Simulation summary

crystal  case  method  remark  log10 of the desorption rate constant in s⁻¹ (200 °C)  log10 of the desorption rate constant in s⁻¹ (300 °C)  log10 of the desorption rate constant in s⁻¹ (400 °C)
AlFI2 adsorbed on Al-terminated D023-ZrAl3(110)  -  detailed balance with unit sticking on rev-vdW-DF2  this method missed its lab check on binding energies  -9.6  -4.9  -1.6
Al(CH3)2F on Al/Ru-terminated RuAl(110)  -  detailed balance with unit sticking on r2SCAN+rVV10//rev-vdW-DF2  the same calculation in rev-vdW-DF2 missed its lab check on binding energies; some starts fell apart, so it may be short-lived; the slab's lower magnetic state isn't used  -3.5  0.2  2.7
SiCl3CH2CHCH2 on (010)-oriented NiSi with a mixed Ni/Si terminating layer (crystal axes chosen so that b < a < c)  -  detailed balance with unit sticking on optB88-vdW//rev-vdW-DF2  the same calculation in rev-vdW-DF2 missed its lab check on binding energies  -2.4  1.4  4.0
AlH(CH3)2 on the θ-CuAl2(101) surface terminated by Al and Cu  -  detailed balance with unit sticking on optB88-vdW//rev-vdW-DF2  the same calculation in rev-vdW-DF2 missed its lab check on binding energies  2.9  5.3  6.9
Ni(acac)2 adsorbed on Al-terminated Ni2Al3(10-11)  acac: acetylacetonate  detailed balance with unit sticking on optB88-vdW//rev-vdW-DF2  the same calculation in rev-vdW-DF2 missed its lab check on binding energies  -42.2  -31.5  -24.0
Ti(CH3CH(CH3)O)4(ads) on the Si/Ti-terminated Ti5Si3(0001) surface  -  detailed balance with unit sticking on r2SCAN+rVV10//rev-vdW-DF2  the same calculation in rev-vdW-DF2 missed its lab check on binding energies; run without spin, with rev-vdW-DF2's change with spin added  -20.0  -12.6  -7.4
Si(CH3)3(OH) adsorbed on W(110)  -  detailed balance with unit sticking on r2SCAN+rVV10//rev-vdW-DF2  the same calculation in rev-vdW-DF2 missed its lab check on binding energies  4.4  6.5  8.0
cyclo[CH(SiCl3)CHCHCHCH] adsorbed on Si/Ti-terminated C54-TiSi2(131) (axes a < b < c)  -  detailed balance with unit sticking on r2SCAN+rVV10//rev-vdW-DF2  the same calculation in rev-vdW-DF2 missed its lab check on binding energies; some starts fell apart, so it may be short-lived  -1.2  2.2  4.6
SiH2F2* on Si-terminated HfSi(210) (cell axes b < c < a)  -  detailed balance with unit sticking on r2SCAN+rVV10//rev-vdW-DF2  the same calculation in rev-vdW-DF2 missed its lab check on binding energies; some starts fell apart, so it may be short-lived  1.4  4.1  6.0
Al(CH3CH(CH2)CH3)Cl2/NiAl(100) (Al-terminated)  -  detailed balance with unit sticking on optB88-vdW//rev-vdW-DF2  the same calculation in rev-vdW-DF2 missed its lab check on binding energies  -11.2  -6.1  -2.6
Rh(CH2CHCHCH2)Cp adsorbed on Rh(100)  -  detailed balance with unit sticking on RPBE//rev-vdW-DF2  the same calculation in rev-vdW-DF2 missed its lab check on binding energies; an adsorbate's ring lies on the surface, and has nearly left its metal  3.8  6.3  8.0
CO adsorbed on Hf/N-terminated HfN(100)  -  detailed balance with unit sticking on optB88-vdW//rev-vdW-DF2  the same calculation in rev-vdW-DF2 missed its lab check on binding energies  3.0  5.1  6.5